DFT results

Compound; Symmetry; System; Functional; Remark; Result; experiment
CsLi2Cl2I; P21/m; -; r²SCAN; -; "average high-frequency dielectric constant 2.568; orientationally averaged refractive index in the long-wavelength limit 1.603"; -
CrHfAs2; P-3m1; biaxially strained by +2% in the (0001) plane, cell otherwise fixed; HSEsol; -; "density of electronic states g(E) within roughly 0.4 eV on either side of the Fermi level 0.348 states/eV per atom; maximum spin magnetic moment on a single atom 3.387 μB; total energy per atom referenced to zero strain 10.94 meV per atom; average in-plane stress (σxx + σyy)/2 (tensile > 0) 4.650 GPa"; -
BaSrCuSb2; Cmc21; -; DFT-LDA; -; density of electronic states g(E) within roughly 0.2 eV on either side of the Fermi level 0.618 states/eV per atom; -
YCu2GeP; I4mm; -; LAK; -; density of electronic states g(E) within roughly 0.2 eV on either side of the Fermi level 0.411 states/eV per atom; -
KNaCd2Bi2; P4mm; -; r²SCAN; -; ΔHf -0.37 eV/atom; -
Au2CuSbSe4; I-42m; 1 GPa; GGA-PBEsol; -; V/N 24.5 Å³/atom; -
Al4AsP3; Pmm2; -; GGA-PBEsol; -; "vt (polycrystal) 4.028 km/s; elastic Debye temperature θD 483.8 K"; -
Au2AgGa; P4/mmm; -; PET-OMat-S (machine-learned potential); -; "C11 85.87 GPa; C12 83.13 GPa; C13 92.83 GPa; C33 137.8 GPa; C44 -5.16 GPa"; -
Ca2Pt2Ga; C2/m; -; r²SCAN; -; "density of electronic states g(E) within roughly 0.4 eV on either side of the Fermi level 0.403 states/eV per atom; highest phonon frequency at q = 0 for the cell used in the calculation 235.4 cm^-1"; -
VRu3; P63/mmc; -; optB88-vdW; -; ΔHf -0.13 eV/atom; -
GaAl3AsSb3; P3m1; -; PET-OMAD-S (machine-learned potential); -; V/N 27.5 Å³/atom; -
Cd3HgS2Te2; P3m1; 6 GPa; LDA+SOC; without LO-TO splitting; highest-frequency Γ mode without LO–TO splitting 315 cm^-1; -
MgCdZnO3; P3m1; -1% (0001) biaxial strain; GGA-PBEsol; -; "total energy per atom referenced to zero strain 1.581 meV per atom; average in-plane stress (σxx + σyy)/2 (tensile > 0) -1.885 GPa"; -
La3RuZn2; P4/mmm; -1.6% (001) biaxial strain; LAK; -; density of electronic states g(E) within roughly 0.2 eV on either side of the Fermi level 0.902 states/eV per atom; -
CaMg2In2N4; Cm; -; r2SCAN+D3(BJ); doubtful: it includes the strain energy of another functional's geometry; ΔHf -0.59 eV/atom; -
CdGa2S4; P-42m; -; BLYP; -; computed minimum vertical band gap 1.764 eV; CdGa2S4 (thiogallate, I-4): smallest direct gap 3.25 eV (300 K, forbidden transition, optical)